First-principles data

- Ta3W4Ru (space group Pmm2): DFT (r2SCAN) V/N 16.6 Å³/atom